DFT results

compound; symmetry; method; result; experimental value
Ni2Cu; P-3m1; r2SCAN; "density 9.29 g/cm³; energy above competing phases 37 meV/atom; cohesive energy 4.36 eV/atom; states at Fermi level 1.13 per eV per atom"; -
La3Pd20Si6; Fm-3m, cubic; r2SCAN; "density 9.54 g/cm³; energy above competing phases -28 meV/atom; cohesive energy 5.01 eV/atom; states at Fermi level 0.38 per eV per atom"; -
M-type LuTaO4; -; r2SCAN; "density 9.82 g/cm³; energy above competing phases -60 meV/atom; cohesive energy 7.46 eV/atom"; LuTaO4 (phase not stated): density 9.75 g/cm³
PbY3N2; P6_3/mmc, hexagonal; r2SCAN; "density 7.33 g/cm³; energy above competing phases 26 meV/atom; cohesive energy 5.64 eV/atom; states at Fermi level 0.20 per eV per atom"; -
SrGa2As2; P2/m, monoclinic; r2SCAN; "density 5.13 g/cm³; energy above competing phases -21 meV/atom; cohesive energy 3.43 eV/atom"; density 5.175 g/cm³ (monoclinic, 200 K, X-ray density)
Y2Ni3; Cmce; r2SCAN; "density 6.80 g/cm³; energy above competing phases 11 meV/atom; cohesive energy 4.79 eV/atom; states at Fermi level 0.65 per eV per atom"; -
Zr6CoAl2; P-62m, hexagonal; r2SCAN; "density 6.04 g/cm³; energy above competing phases 9 meV/atom; cohesive energy 5.45 eV/atom; states at Fermi level 0.99 per eV per atom"; density 6.08 g/cm³ (β1-K2UF6 type, X-ray density, X-ray powder diffraction)
CaAs2O6; P-31m, trigonal; r2SCAN+rVV10; "density 4.64 g/cm³; energy above competing phases -84 meV/atom; cohesive energy 4.83 eV/atom"; -